Calculated properties

clean Si₀.₂₅Ge₀.₇₅(001)-2×1, band of the Si-H stretch of SiH bonded to two Ge and Si (one mode per cell) at the reacting site after the step SiH2Cl2(g) → SiHCl2* + H* (at the two atoms of one dimer (bare Si and bare Si)), 2.5 nm² cell / rev-vdW-DF2 (remark: not checked against measurements; the product may have lower forms) / I_IR per cell (E ⊥ surface) 11 km/mol
c-In₂O₃, N-vacancy pair (N_O–V_In), charge +1, spin 1/2, on the In site with 6 O at a mean 2.19 Å, about C1 symmetry, nucleus: N with 2 O at 1.36 to 1.37 Å, part of the defect and with the most spin / DFT-HSE06 (remark: this charge is never the stable one) / smallest-magnitude principal value of the ¹⁴N hyperfine tensor 2.82 MHz / intermediate-magnitude principal value of the ¹⁴N hyperfine tensor 4.60 MHz / ¹⁴N HFC tensor principal value of greatest magnitude 133 MHz / core-polarization correction to the ¹⁴N Fermi-contact hyperfine coupling -42.5 MHz
IrO₂ (space group P4₂/mnm), V_Ir–P complex, P next to 6 O / RPBE on rescaled r2SCAN geometries (remark: not checked against measurements) / ZPE-uncorrected E_bind(P_i–vacancy) with attraction taken as positive 5.68 eV / energy released when the vacancy captures an interstitial P atom (positive if exothermic, with r²SCAN zero-point correction) 5.72 eV
gas-phase protolysis Ru(CH3)Cp(CO)2 + HI → Ru(CH3)I(CO)2 + CpH / PBE0-D3(BJ)//ωB97X-D3(BJ) (remark: the same calculation in ωB97M-V missed its lab check on transition metals' reaction enthalpies) / molar reaction enthalpy Δ_rH at T = 298 K 90.0 kJ mol⁻¹
β-Si₃N₄ (space group P6₃/m), Si-H pair (Si_N–Hᵢ), on the N site with 3 Si neighbours at a mean 1.74 Å, net spin 1 μB at charge -1 and 0 μB at charge -2, in a metastable form at charge -2 / HISS (remark: one charge is never the lowest (negative U); the pair isn't bound at some charges; such values missed their lab check) / vertical transition energy for radiative electron capture, initial charge state -1 0.32 eV / vertical electron photoionization energy of the defect in charge state -2 2.56 eV / E_em^vert (h⁺ capture, initial q = -2) 4.07 eV / E_opt (vertical), hole photoionization to the valence band from charge -1 6.31 eV
gas-phase ligand-exchange reaction TaF₅ + SiCl(CH₃)₃ → TaClF₄ + SiF(CH₃)₃ / transition-state theory with Eckart tunneling on PBE0-D3(BJ)//ωB97X-D3(BJ) (remark: not checked against measurements) / base-10 logarithm of the limiting high-pressure rate constant k_∞ in cm³ molecule⁻¹ s⁻¹ at 100 °C -20.0 / base-10 logarithm of the limiting high-pressure rate constant k_∞ in cm³ molecule⁻¹ s⁻¹ at 200 °C -18.9 / base-10 logarithm of the limiting high-pressure rate constant k_∞ in cm³ molecule⁻¹ s⁻¹ at 300 °C -18.2 / base-10 logarithm of the limiting high-pressure rate constant k_∞ in cm³ molecule⁻¹ s⁻¹ at 400 °C -17.7
reaction Co(CH3N(CH2)CH2CH2N(CH3)CH3)* → Co* + CH3N(CH2)CH2CH2N(CH3)CH3* on Al/Co-terminated CoAl(110) precovered with 2.2 I per nm², 0.91 nm² cell / harmonic transition-state theory on r2SCAN+rVV10//rev-vdW-DF2 (remark: the same calculation in rev-vdW-DF2 missed its lab check on clean surfaces' barriers; the energy of spin polarization is rev-vdW-DF2's; the barrier may be too high, as the path starts above the reactants' lowest state; only an estimate, as no saddle converged; the slab's lower magnetic state isn't used) / log₁₀ of the forward rate constant k_f (s⁻¹) at 200 °C -6.0 / log₁₀ of the forward rate constant k_f (s⁻¹) at 300 °C -2.7 / log₁₀ of the forward rate constant k_f (s⁻¹) at 400 °C -0.4 / log10 of the site-normalized backward rate constant in s⁻¹ at unit coverages, 300 °C 2.5
4H-SiC (space group P6₃mc), Ga incorporated on the C sublattice (Ga_C), 4H polytype, hexagonal (h) C site, neutral, 1 unpaired electron, 1e20 defects/cm³, averaged over directions / HSE06 (partly with r2SCAN force constants) + T-matrix and Boltzmann transport (remark: the same calculation in r2SCAN missed its lab check; leaves out scattering by the defect's spin or reorientation; rough, as its electronic state depends on the k-points) / thermal conductivity (lattice part, 200 K) 174 W/(m K) / thermal conductivity (lattice part, 400 K) 96.2 W/(m K) / thermal conductivity (lattice part, 600 K) 71.6 W/(m K)
Ge(110), with one H on each top Ge atom, etch step Br2(g) → Br (on a further Ge) + Br (on the site's own Ge), with the surface's Ge-Ge and Ge-Ge parted, and Ge-H formed (the first reaction of Br2 near the Ge-Ge chain bond of (*Ge)(*GeH)2GeH), 1.36 nm² cell / r2SCAN+rVV10 / ZPE correction to the activation energy from the adsorbed state -0.03 eV / change in zero-point energy from the separated reactants to the transition state -0.04 eV / ZPE correction to the reactant adsorption energy -0.01 eV / change in zero-point energy from the separated reactants to the product -0.01 eV
ZrSiO₄ (space group I4₁/amd), Zr vacancy (V_Zr), net spin 1 μB at charge -1 and 0 μB at charge -2 / DFT-HSE06 (remark: one charge is never the lowest (negative U); such values missed their lab check) / relaxation energy in charge state -1, from the equilibrium geometry of charge state -2 1.12 eV / Huang–Rhys factor S for relaxation in charge state -1 from the geometry of charge state -2 22 / effective phonon frequency ħΩ for charge state -1 in the -1/-2 configuration coordinate diagram 43 meV / relaxation energy in charge state -2, from the equilibrium geometry of charge state -1 1.52 eV / Huang–Rhys factor S for relaxation in charge state -2 from the geometry of charge state -1 27 / effective phonon frequency ħΩ for charge state -2 in the -1/-2 configuration coordinate diagram 52 meV
cyclo[CH(SiCl₂)CHCHCHCH]* → cyclo[CH(SiCl)CHCHCHCH]* + Cl* on the Si-terminated C49-TiSi₂(021) surface (a < c < b setting) / r2SCAN+rVV10//rev-vdW-DF2 (remark: not checked against measurements) / reaction energy for separately adsorbed reactants and products -0.82 eV
gaseous La(OAc)3, name: tris(acetato)lanthanum / binary-encounter-Bethe (BEB) theory on G0W0 levels//ωB97X-D3(BJ) (remark: not checked against measurements) / total electron impact ionisation cross-section at 100 eV 28.1 Å² / total electron impact ionisation cross-section at 200 eV 23.5 Å² / total electron impact ionisation cross-section at 500 eV 14.3 Å² / total electron impact ionisation cross-section at 1000 eV 8.83 Å²